Computed values

Sn3Si3C4Ge2 [Pmm2, orthorhombic]
functional: BEEF-vdW
density of states within about 0.4 eV of the Fermi level: 0.146 states/eV per atom

TiMn4In [F-43m]
functional: PBEsol+DMFT
largest lasting moment of a d shell in the paramagnet: 3.028 μB
largest instantaneous moment of a d shell: 3.352 μB

Ir2CoPt [P4mm, tetragonal], spins parallel
functional: r2SCAN
density of states within about 0.4 eV of the Fermi level: 1.012 states/eV per atom
spin polarisation near the Fermi level: -17.64 %
largest spin moment on one atom: 2.028 μB

Sn2STe [Amm2, orthorhombic]
functional: rev-vdW-DF2
volume: 28 Å³/atom